{"compound": "Hf3Ti2Te10", "space_group": "P-3m1", "method": "PBE+D3(BJ)", "formation energy from the elements [eV per atom]": -0.77}
{"compound": "ordered Ge0.5Si0.5O2", "space_group": "P321", "system": "P321 order with 62% unlike pairs", "method": "MACE-MPA-0 (machine-learned potential)", "formation energy from the elements [eV per atom]": -2.37}